With BLYP, we obtain for Ca10Ge16B6O51 (space group Pba2) a heat of formation of -2.24 eV atom⁻¹.
When ThSi2 (P6/mmm) is measured, the formation enthalpy is -174.1 kJ/mol (hexagonal, 298 K). Calculations on beta-ThSi2 with rVV10 yield a heat of formation of -0.50 eV atom⁻¹.